| crystal | space group | theory | abs. cross section per particle volume (small sphere in water, 400–700 nm) [μm²/μm³] | abs. cross section per particle volume (small sphere in water, 700–1350 nm) [μm²/μm³] |
|---|---|---|---|---|
| Y₃Cu₄Au₂ | C2/m | r2SCAN meta-GGA | 29 | 3.6 |
| CaNiSb | I41md | r2SCAN meta-GGA | 31 | 7.9 |